1. GaSr₂PO₆ (Fm-3m, no. 225): PBEsol (remark: doubtful) directional harmonic mean hole mass ⟨1/mh*⟩⁻¹ 0.964 m0
2. Al₃GaAs₃Sb (Cm, no. 8): WC directional harmonic mean hole mass ⟨1/mh*⟩⁻¹ 0.172 m0
3. SnHf₂S₂Se₄ (P3m1, no. 156): rVV10 directional harmonic mean hole mass ⟨1/mh*⟩⁻¹ 0.278 m0
4. Ga₂AlLaO₆ (R-3, no. 148): AM05 directional harmonic mean hole mass ⟨1/mh*⟩⁻¹ 1.628 m0